DFT results

Q: What does anisotropic Eliashberg theory in PBEsol give for InPb3 (R-3m, No. 166)?
A: The superconducting critical temperature Tc (anisotropic Migdal–Eliashberg) is 4.7 K.

Q: What does anisotropic Eliashberg theory in PBEsol give for AlI2Pd5 (I4/mmm, No. 139)?
A: The superconducting critical temperature Tc (anisotropic Migdal–Eliashberg) is 0.0 K.